At the DFT (r2SCAN) level, Hf3Sc (P63/mmc, hexagonal) shows a colour CIELAB (L*) of 79, a colour CIELAB (a*) of -6, a colour CIELAB (b*) of 0.00 and a colour CIELAB (C*) of 6.
According to DFT (r2SCAN), GaRh3Y3 (Cmcm, orthorhombic) has a colour CIELAB (L*) of 75, a colour CIELAB (a*) of 4, a colour CIELAB (b*) of 0.00 and a colour CIELAB (C*) of 4.
At the DFT (r2SCAN) level, Mg2LaSr (P4/mmm, tetragonal) shows a colour CIELAB (L*) of 80, a colour CIELAB (a*) of -2, a colour CIELAB (b*) of 7 and a colour CIELAB (C*) of 7.
According to DFT (r2SCAN), TaAgAu (P4/nmm) has a colour CIELAB (L*) of 82, a colour CIELAB (a*) of -1, a colour CIELAB (b*) of 2 and a colour CIELAB (C*) of 2.